Calculations on interstitial Sb (Sbᵢ) diffusion in zinc-blende InP (q = +3) with DFT-HSE06 yield a migration energy barrier for 3D percolation of 0.92 eV.
Calculations on the calcium palladium fluoride CaPdF₄ (I4/mcm) with DFT-r2SCAN yield a computed minimum direct band gap of 1.48 eV.
With DFT-HSE06, we obtain for the (101) surface of Na2H4Te2O7 (P-1) (ending in TeO over O, from the bulk band edges) an E_vac − E_VBM of 6.84 eV.
With r2SCAN with HSE06 band edges, we obtain for interstitial H in CdPdF6 (R-3) (in the growth that favours it most) a formation energy at the VBM for charge state +1 of -1.54 eV, a formation energy at the VBM for charge state 0 of 0.91 eV and a formation energy at the VBM for charge state -1 of 4.30 eV.